We ran vdW-DF on a (1 0 0) slab of SnNi2Zr2 (P4_2/mnm) (3.5 Å thick film) and found that its electronic DOS in a window of about ±0.2 eV centered on the Fermi energy is 1.232 states/eV per atom.
We ran hybrid DFT (HSE06) on In on the Zn site in SnZnCu2Se3Te (Cm) (1 of 4 replaced) and found that its electronic DOS in a window of about ±0.4 eV centered on the Fermi energy is 0.154 states/eV per atom.
When MgCd3SSe3 (Cm) is calculated with DFT (LDA), the computed largest spacing between adjacent energy levels near the Fermi level is 0.837 eV and the computed energy of the lowest unoccupied state relative to the highest occupied state is 0.837 eV.
We ran HSE03 on a (11-20) slab of hexagonal GOS (P-3m1) (5.7 Å thick film) and found that its largest local magnetic moment (spin contribution) is 6.934 μB.